DFT results

According to WC, a neutral native P interstitial (Pᵢ) in InAl₃P₂As₂ [Pm] (32 atoms per supercell) (remark: doubtful) has a net spin magnetisation per cell of 0.333 μ_B and a maximum local spin moment of 0.093 μ_B.

According to DFT-PBEsol, a Bi dopant on a Te site (Bi_Te) in SrAgTeF [P4/nmm] (1 in every 8 substituted) (remark: doubtful) has a net spin magnetisation per cell of 0.333 μ_B and a maximum local spin moment of 0.076 μ_B.

According to r2SCAN+D3(BJ), an Ag dopant on a Zn site (Ag_Zn) (next to 4 S) in Zn₆S₅Se [C222] (1 in every 12 substituted) (remark: doubtful) has a net spin magnetisation per cell of 0.403 μ_B and a maximum local spin moment of 0.077 μ_B.

According to DFT-HSE06, a neutral Zn vacancy (6-fold site) in MgZn3Sn2O8 [Imm2] (28-atom cell) (remark: doubtful) has a net spin magnetisation per cell of 2 μ_B.

At the rVV10 level, a Cr dopant on a W site (Cr_W) in WMo₂VTe₈ [P6̄m2] (1 in every 4 substituted) shows a net spin magnetisation per cell of 4 μ_B and a maximum local spin moment of 1.029 μ_B.

At the DFT-PBEsol level, Pd substituting for Si (site 1 of 2) in keatite (SiO2) [P43212] (1 in 12) shows a net spin magnetisation per cell of 2 μ_B and a maximum local spin moment of 0.718 μ_B.

At the r2SCAN+rVV10 level, a Re-for-Se substitution (site 2 of 2) in γ-GaSe [R3m] (1 in every 14 substituted) shows a net spin magnetisation per cell of 3 μ_B.

According to DFT-r2SCAN, a neutral Sr vacancy (site 2 of 2) in Sr4FeSbO8 [Cmmm] (28-atom cell) (remark: not the ground state) has a net spin magnetisation per cell of 8 μ_B and a maximum local spin moment of 3.265 μ_B.

At the TASK level, a neutral native C interstitial (Cᵢ) in NiC₂N₂S₂ [C2/m] (42 atoms per supercell) shows a net spin magnetisation per cell of 9.998 μ_B and a maximum local spin moment of 1.488 μ_B.

At the DFT-r2SCAN level, a Mo dopant on a Ta site (Mo_Ta) in Ba₂LaTaO₆ [C2/m] (1 in every 4 substituted) shows a net spin magnetisation per cell of 1 μ_B and a maximum local spin moment of 0.575 μ_B.

According to r2SCAN+D3(BJ), a neutral F vacancy defect (Vac_F) in RbBiF₆ [R3̄] (24 atoms per supercell) has a net spin magnetisation per cell of 1 μ_B and a maximum local spin moment of 0.168 μ_B.

According to DFT-PBEsol, a Cu dopant on a Pb site (Cu_Pb) in Pb₃Ga₃Ge₂SbO₁₄ [P321] (1 in every 6 substituted) has a net spin magnetisation per cell of 1 μ_B and a maximum local spin moment of 0.588 μ_B.

According to DFT-r2SCAN, an In dopant on a Sr site (In_Sr) (12-fold site) in n = 2 Ruddlesden–Popper Sr₃Ti₂O₇ (1 in every 6 substituted) (remark: doubtful: the moment doesn't fit the electron count, so bands are partly filled on this k-mesh) has a net spin magnetisation per cell of 0.874 μ_B and a maximum local spin moment of 0.394 μ_B.

According to DD-PBE0, a Bi dopant on a S site (Bi_S) (next to 1 Ag, 2 Y and 1 Zr) in YAgZrS₄ [Imma] (1 in every 16 substituted) (remark: doubtful) has a net spin magnetisation per cell of 1 μ_B and a maximum local spin moment of 0.296 μ_B.

At the BLYP+D3 level, a N dopant on an O site (N_O) (site 2 of 2) in LuH₂O₂Cl [Pnma] (12.5% N-doped) shows a net spin magnetisation per cell of 1 μ_B and a maximum local spin moment of 0.655 μ_B.

According to DFT-r2SCAN, a neutral Au vacancy (next to 8 Au, 1 Fe and 4 Ni) in FeNiAu2 [P4mm] (32-atom cell) (remark: doubtful) has a net spin magnetisation per cell of 30.73 μ_B.